According to HSE06 on r2SCAN+rVV10 geometries, vacancy-compensated Ga-doped Pca2₁ ZrO₂, Ga on 6.25% of cation sites and vacancies on 1.56% of O sites ((001) film, in-plane biaxial strain +3%, a single quasi-random Zr₃₀Ga₂O₆₃ configuration, best (lowest) unconstrained path found for reversing P in 32 f.u.) (remark: the polar phase is strongly distorted) has a theoretical electronic band gap (at the transition state) of 5.08 eV.

According to HSE06 on r2SCAN+rVV10 geometries, Na-Ga co-doped wurtzite ZnO with 8.33% Na and 8.33% Ga on the cation sites (σ = 0, single SQS configuration, Zn₄₀Na₄Ga₄O₄₈) (remark: this method missed its lab check) has a theoretical electronic band gap (counting any defect levels) of 2.28 eV.

According to LDA, Na/Ga co-substituted ZnO in the layered hexagonal phase, kept flat, with cation-site fractions of 16.7% and 16.7%, respectively (σ = 0, single SQS configuration, Zn₃₂Na₈Ga₈O₄₈) (remark: the same calculation in HSE06 missed its lab check) has a theoretical electronic band gap (counting any defect levels) of 0.66 eV.

At the HSE06 on r2SCAN+rVV10 geometries level, AbBcA BaCcB-stacked bilayer In₂S₃ (α-In₂Se₃ structure) with the tetrahedral sides facing outward (P = 4 GPa along the layer normal, ABC notation starting at the bottom, uppercase for anion sites) (remark: not checked against measurements; a layer's own planes slip at some shifts, so it may keep its form only by symmetry) shows a theoretical electronic band gap of 1.59 eV.

At the HSE06 on r2SCAN+rVV10 geometries level, non-polar orthorhombic Hf₀.₅Zr₀.₅O₂ (space group Pbcn) co-doped with 12.5 cat.% Sc and 6.25 cat.% Mo (σ = 0, single SQS configuration, Hf₁₃Zr₁₃Sc₄Mo₂O₆₄) (remark: not checked against measurements) shows a theoretical electronic band gap (counting any defect levels) of 3.52 eV.

At the LDA level, monoclinic Hf₀.₅Zr₀.₅O₂ (P21/c) alloyed with Mg and Ta at 3.12% and 6.25% of the metal sites, respectively (σ = 0, single SQS configuration, Zr₁₅Hf₁₄Ta₂MgO₆₄) (remark: not checked against measurements) shows a theoretical electronic band gap (counting any defect levels) of 3.53 eV.

According to HSE06, polar Pca2₁ Hf₀.₅Zr₀.₅O₂ with cation-site fractions of 3.12% Y and 3.12% P (σ = 0, single SQS configuration, Hf₁₅Zr₁₅YPO₆₄) (remark: not checked against measurements) has a theoretical electronic band gap (counting any defect levels) of 5.53 eV.

According to HSE06 on r2SCAN+rVV10 geometries, Mg-Si co-doped wurtzite Al₀.₆₇Sc₀.₃₃N with 4.17% Mg and 4.17% Si on the cation sites (zero stress, one Al₂₈Sc₁₆Si₂Mg₂N₄₈ SQS supercell, coherent switching path through the planar layered-hexagonal structure) has a theoretical electronic band gap (at the transition state) of 2.93 eV.

According to HSE06 on r2SCAN+rVV10 geometries, antipolar orthorhombic (Pbca) HfO2 with Y on 12.5% of the cation sites, Ti on 6.25% of the cation sites and compensating vacancies on 3.12% of the O sites (stress-free, one quasi-random Hf26Y4Ti2O62 cell) (remark: not checked against measurements) has a theoretical electronic band gap (counting any defect levels) of 4.38 eV.

At the HSE06 on r2SCAN+rVV10 geometries level, the tetragonal (P42/nmc) phase of Hf₀.₅Zr₀.₅O₂ doped with Gd on 12.5% of cation sites, with 3.12% of the O sites vacant for charge compensation (epitaxially strained to the (001) plane of the polar phase at 0% biaxial strain, in its own lowest-energy orientation, single Hf₁₄Zr₁₄Gd₄O₆₂ SQS) (remark: not checked against measurements; the tetragonal cell is distorted, and is tetragonal only on average; 4f levels left out) shows a theoretical electronic band gap (counting any defect levels) of 5.46 eV.

At the HSE06 on r2SCAN+rVV10 geometries level, In-Lu co-doped wurtzite AlN with 4.17% In and 4.17% Lu on the cation sites (zero stress, one Al₄₄In₂Lu₂N₄₈ SQS supercell, coherent switching path through the planar layered-hexagonal structure) shows a theoretical electronic band gap (at the transition state) of 4.05 eV.

At the r2SCAN level, non-polar orthorhombic (Pbcn) HfO2 with N on 3.12% of the anion sites and H on 3.12% of the anion sites (Hf₃₂O₆₀N₂H₂ cell at its equilibrium lattice parameters) (remark: not checked against measurements) shows a theoretical electronic band gap (counting any defect levels) of 4.33 eV.

At the r2SCAN level, monoclinic (P21/c) Hf₀.₅Zr₀.₅O₂ with Sc on 6.25% of cation sites and H on 3.12% of anion sites (σ = 0, single SQS configuration, Hf₁₅Zr₁₅Sc₂O₆₂H₂) (remark: not checked against measurements) shows a theoretical electronic band gap (counting any defect levels) of 4.38 eV.

According to HSE06, Al-doped m-Hf₀.₂₅Zr₀.₇₅O₂ (P21/c), 6.25 cat% Al, with 1.56% compensating O vacancies (σ = 0, single SQS configuration, Zr₂₃Hf₇Al₂O₆₃) (remark: not checked against measurements) has a theoretical electronic band gap (counting any defect levels) of 5.37 eV.

At the LDA level, vacancy-compensated Ba-doped Pca2₁ Hf₀.₅Zr₀.₅O₂, Ba on 6.25% of cation sites and vacancies on 3.12% of O sites (epitaxially strained to the (001) plane of the polar phase at 0% biaxial strain, in its own lowest-energy orientation, single Hf₁₅Zr₁₅Ba₂O₆₂ SQS) (remark: not checked against measurements) shows a theoretical electronic band gap (counting any defect levels) of 3.71 eV.

At the HSE06 on r2SCAN+rVV10 geometries level, wurtzite Al₀.₇₅Sc₀.₂₅N:O with 6.25% anion-site substitution and 2.08% of cation sites vacant for charge compensation ((0001) film, in-plane biaxial strain +2%, a single quasi-random Al₃₅Sc₁₂N₄₅O₃ configuration, best (lowest) unconstrained path found for reversing P in 48 f.u.) shows a theoretical electronic band gap (at the transition state) of 4.19 eV.